Computed values

Task: estimate the r2SCAN+rVV10 result for HfO₂:Eu (18.8 cat%) in the monoclinic P21/c phase with compensating V_O on 4.69% of sites (stress-free, Hf₂₆Eu₆O₆₁ SQS supercell, one configuration).
Answer: monoclinic angle 98.4 degrees and volume per cation site 35.65 Å³

Q: What does r2SCAN+rVV10 give for Hf₀.₅Zr₀.₅O₂ in the monoclinic P21/c phase, anion-doped with Se on 1.56% of anion sites (stress-free, Hf₁₆Zr₁₆O₆₃Se SQS supercell, one configuration)?
A: The monoclinic angle is 99.0 degrees and the volume per cation site is 34.82 Å³.

Q: What does r2SCAN+rVV10 give for monoclinic HfO₂ (P21/c) with Sr on 3.12% of its metal sites, 1.56% of its O sites vacant as charge compensation and an extra 1.56% vacant without it (stress-free, Hf₃₁SrO₆₂ SQS supercell, one configuration)?
A: The monoclinic angle is 99.0 degrees and the volume per cation site is 34.35 Å³.

Task: estimate the r2SCAN+rVV10 result for Hf₀.₅Zr₀.₅O₂ in the monoclinic P21/c phase, Sc substituting on 3.12% of cation sites and H on 1.56% of anion sites (stress-free, Zr₁₆Hf₁₅ScO₆₃H SQS supercell, one configuration).
Answer: monoclinic angle 99.3 degrees and volume per cation site 34.63 Å³

Q: What does r2SCAN+rVV10 give for (Ca, Mo) co-doped monoclinic HfO₂ (P21/c) with 3.12% Ca and 3.12% Mo on the cation sites (stress-free, Hf₃₀CaMoO₆₄ SQS supercell, one configuration)?
A: The monoclinic angle is 99.2 degrees and the volume per cation site is 34.26 Å³.